According to r2SCAN, rhombohedral Y6PtO12 in R-3, #148 (temperature: 300 K) has a frequency below which phonons contribute 50% of κL in 100 nm grains of 73 cm^-1 and a frequency below which phonons contribute 90% of κL in 100 nm grains of 223 cm^-1.
At the r2SCAN+rVV10 level, monoclinic K3BP2 in C2/c, #15 (temperature: 300 K) shows a frequency below which phonons contribute 50% of κL in 100 nm grains of 48 cm^-1 and a frequency below which phonons contribute 90% of κL in 100 nm grains of 116 cm^-1.
According to r2SCAN+U, monoclinic MgMnF4 in P2_1/c, #14 (temperature: 300 K) has a frequency below which phonons contribute 50% of κL in 100 nm grains of 101 cm^-1 and a frequency below which phonons contribute 90% of κL in 100 nm grains of 269 cm^-1.
According to r2SCAN, orthorhombic Yb(SeO3)Cl in Pnma, #62 (temperature: 300 K) has a frequency below which phonons contribute 50% of κL in 100 nm grains of 46 cm^-1 and a frequency below which phonons contribute 90% of κL in 100 nm grains of 165 cm^-1.